Computed values

[r²SCAN] Sr2Pt2GaSn3 [Cm, No. 8]: mean Sr Bader volume = 19.7 Å^3, mean Pt Bader volume = 26.9 Å^3, mean Ga Bader volume = 20.1 Å^3, mean Sn Bader volume = 27.0 Å^3
[r2SCAN+rVV10] Li3CePa2Te6 [C2/m]: magnetic moment at the Ce site = 1.20 Bohr magnetons, magnetic moment at the Pa site = 1.41 Bohr magnetons
[r²SCAN] YbPtAl [Pnma]: formation energy from the elements = -1.2 eV atom⁻¹
[r2SCAN+U shifted to the HSE06 gap] K3Co2Cl2F5 [Imm2, No. 44]: refractive index at 589 nm for light polarized along a = 1.57, refractive index along the b axis at 589 nm = 1.61, refractive index nc at 589 nm = 1.57